{"compound": "monoclinic hafnium oxide", "space_group": "P2_1/c, #14", "system": "Cu atom occupying a Hf lattice site (Cu_Hf), M_tot = 2 μ_B at q = +1, M_tot = 1 μ_B at q = 0", "method": "DD-r²SCAN", "remark": "the same atoms are lower as another defect; the spin is unsure; such values missed their lab check", "effective phonon energy (charge +1, along the +1/0 configuration coordinate) [meV]": 24, "relaxation energy (charge 0, from the geometry of charge +1) [eV]": 1.11, "Huang Rhys factor (charge 0, from the geometry of charge +1)": 33, "effective phonon energy (charge 0, along the +1/0 configuration coordinate) [meV]": 28, "emission width at 0 K (electron capture at charge +1) [eV]": 0.48}